DFT results

freestanding Hf0.5Zr0.5O2 membrane with (010) faces and 6 cation layers, derived from the polar oIII polymorph (Pca2_1), polar c axis, layer-by-layer Hf/Zr ordering, 1 adsorbed HF per face per 27 Å² surface unit cell by r²SCAN+rVV10 (remark: not checked against measurements; sensitive to the arrangement of H; the k-mesh can miss a band edge) → χ (bulk CBM, two-surface average) 3.73 eV
freestanding HfO2 membrane with (010) faces and 6 cation layers, derived from the polar oIII polymorph (Pca2_1), polar axis along c, 1 NH3 adsorbed on each surface per 26 Å² cell by one-shot HSE06 on r²SCAN+rVV10 orbitals and geometries (remark: not checked against measurements; sensitive to the arrangement of H; the k-mesh can miss a band edge) → χ (bulk CBM, two-surface average) 0.27 eV